We ran DFT-r2SCAN on Ni₂FeGe (P4/mmm, tetragonal) and found that its interband imaginary permittivity ε″ at 3 eV is 14 and its interband imaginary permittivity ε″ at 5 eV is 8.7.